With detailed balance with unit sticking on r2SCAN+rVV10//rev-vdW-DF2, we obtain for SiBr4 adsorbed on Si-terminated ZrSi2(021) (axes c < a < b) (remark: the same calculation in rev-vdW-DF2 missed its lab check on binding energies) a log10 of the desorption rate constant in s⁻¹ (200 °C) of 11.9, a log10 of the desorption rate constant in s⁻¹ (300 °C) of 12.6 and a log10 of the desorption rate constant in s⁻¹ (400 °C) of 13.1.
With HSE, we obtain for Sn on Zn's site with added H near the interface of amorphous Al2O3 on amorphous InGaZn4O7 (6.8 Å into the amorphous InGaZn4O7 from interface 1) (remark: one site in one model; one charge is only metastable; the glass itself may hold the carrier; this method missed its lab check) a transition level above valence band of amorphous InGaZn4O7 (+3/+2) of 3.03 eV.